DFT results

## Cd2S3TeZn2 in P3m1, phosphorus on the tellurium site (PTe) (next to 1 Cd and 3 Zn), 1 of 6 replaced
DFT-r2SCAN results
remark: doubtful
net spin moment of the cell: 0.470 μB
largest spin moment on one atom: 0.077 μB